DFT results

CHGNet 0.3.0 (machine-learned potential) gives orthorhombic Sc5Sb [Cmmm, #65] a volume of 23.5 Å³/atom.